Simulation summary

Q: What does DFT-r2SCAN give for Ag2BaBi2O6 (space group No. 12)?
A: The ε1 at 633 nm is 3.7 and the imaginary part of the relative permittivity at 633 nm is 1.6.

Q: What does DFT-r2SCAN give for Hf2NiPt5 (space group No. 55)?
A: The ε1 at 633 nm is 16 and the imaginary part of the relative permittivity at 633 nm is 36.

Q: What does DFT-r2SCAN give for Sc2MgAl (space group P4/mmm)?
A: The ε1 at 633 nm is -3.9 and the imaginary part of the relative permittivity at 633 nm is 22.

Q: What does DFT-r2SCAN give for AlCu2Ni (space group No. 123)?
A: The ε1 at 633 nm is -4.2 and the imaginary part of the relative permittivity at 633 nm is 11.

Q: What does DFT-r2SCAN give for AuHfN (space group R-3m)?
A: The ε1 at 633 nm is 20 and the imaginary part of the relative permittivity at 633 nm is 25.

Task: estimate the DFT-r2SCAN result for NiPdPtRh (space group No. 119).
Answer: ε1 at 633 nm -21 and imaginary part of the relative permittivity at 633 nm 30

Q: What does DFT-r2SCAN give for CaLa6Zn5 (space group No. 65)?
A: The ε1 at 633 nm is -9.0 and the imaginary part of the relative permittivity at 633 nm is 20.

Q: What does DFT-r2SCAN give for AgBaZn (space group No. 194)?
A: The ε1 at 633 nm is -12 and the imaginary part of the relative permittivity at 633 nm is 10.

Q: What does DFT-r2SCAN give for BiCa2InN (space group No. 123)?
A: The ε1 at 633 nm is 10 and the imaginary part of the relative permittivity at 633 nm is 24.

Task: estimate the DFT-r2SCAN result for Au2Na (space group No. 227).
Answer: ε1 at 633 nm -12 and imaginary part of the relative permittivity at 633 nm 6.8

Q: What does DFT-r2SCAN give for SrY12Ni6 (space group Im-3)?
A: The ε1 at 633 nm is -2.0 and the imaginary part of the relative permittivity at 633 nm is 21.

Q: What does DFT-r2SCAN give for Al8IrRh2 (space group No. 8)?
A: The ε1 at 633 nm is 3.7 and the imaginary part of the relative permittivity at 633 nm is 14.

Q: What does DFT-r2SCAN give for GaNi2V (space group No. 139)?
A: The ε1 at 633 nm is 11 and the imaginary part of the relative permittivity at 633 nm is 20.

Q: What does DFT-r2SCAN give for Sc3NiGa3 (space group C2/m)?
A: The ε1 at 633 nm is -0.60 and the imaginary part of the relative permittivity at 633 nm is 15.

Task: estimate the DFT-r2SCAN result for MgSc4Se5 (space group No. 87).
Answer: ε1 at 633 nm -2.4 and imaginary part of the relative permittivity at 633 nm 2.2

Q: What does DFT-r2SCAN give for CuGaV2 (space group No. 123)?
A: The ε1 at 633 nm is 14 and the imaginary part of the relative permittivity at 633 nm is 23.

Q: What does DFT-r2SCAN give for Pd8Sn2Te (space group No. 139)?
A: The ε1 at 633 nm is -9.3 and the imaginary part of the relative permittivity at 633 nm is 18.

Q: What does DFT-r2SCAN give for C4FeSc3 (space group No. 71)?
A: The ε1 at 633 nm is 4.1 and the imaginary part of the relative permittivity at 633 nm is 16.

Q: What does DFT-r2SCAN give for AgPd9Zn2 (space group No. 123)?
A: The ε1 at 633 nm is -10 and the imaginary part of the relative permittivity at 633 nm is 18.

Task: estimate the DFT-r2SCAN result for Ga3La2Rh4 (space group No. 64).
Answer: ε1 at 633 nm 2.7 and imaginary part of the relative permittivity at 633 nm 21

Task: estimate the DFT-r2SCAN result for Al2Ir2MnNi2Ti (space group No. 115).
Answer: ε1 at 633 nm 7.4 and imaginary part of the relative permittivity at 633 nm 25

Q: What does DFT-r2SCAN give for Al2BaIrMg (space group No. 123)?
A: The ε1 at 633 nm is 14 and the imaginary part of the relative permittivity at 633 nm is 12.

Q: What does DFT-r2SCAN give for MgAu8Al2 (space group C2/m)?
A: The ε1 at 633 nm is -16 and the imaginary part of the relative permittivity at 633 nm is 17.

Q: What does DFT-r2SCAN give for AsMgPd (space group No. 129)?
A: The ε1 at 633 nm is 0.76 and the imaginary part of the relative permittivity at 633 nm is 3.6.

Q: What does DFT-r2SCAN give for ScW2Mo8 (space group C2/m)?
A: The ε1 at 633 nm is -1.7 and the imaginary part of the relative permittivity at 633 nm is 31.

Q: What does DFT-r2SCAN give for BaPdAg2Ga4 (space group R-3m)?
A: The ε1 at 633 nm is -4.7 and the imaginary part of the relative permittivity at 633 nm is 19.

Q: What does DFT-r2SCAN give for GaN2SbTi4 (space group No. 187)?
A: The ε1 at 633 nm is -0.18 and the imaginary part of the relative permittivity at 633 nm is 21.

Q: What does DFT-r2SCAN give for Mg2ScSn3 (space group No. 65)?
A: The ε1 at 633 nm is -12 and the imaginary part of the relative permittivity at 633 nm is 19.

Q: What does DFT-r2SCAN give for Ir2LaSbSn (space group No. 129)?
A: The ε1 at 633 nm is 1.4 and the imaginary part of the relative permittivity at 633 nm is 15.

Q: What does DFT-r2SCAN give for Ga2Pd8Sn (space group No. 12)?
A: The ε1 at 633 nm is -6.4 and the imaginary part of the relative permittivity at 633 nm is 16.

Q: What does DFT-r2SCAN give for B19 MoRh (space group No. 51)?
A: The ε1 at 633 nm is 11 and the imaginary part of the relative permittivity at 633 nm is 36.

Task: estimate the DFT-r2SCAN result for NiSi3 (space group No. 11).
Answer: ε1 at 633 nm 7.8 and imaginary part of the relative permittivity at 633 nm 23